Computed values

hafnium zirconium oxide (Hf3ZrO8) in Amm2, #38, +1.6% uniaxial strain along [100] by GW (G0W0@PBEsol) => computed min. direct gap 6.134 eV
scandium aluminum nitride (Sc5Al3N8) in P2/m, #10, Pm order with 46% unlike pairs by TPSS => computed min. direct gap 0.519 eV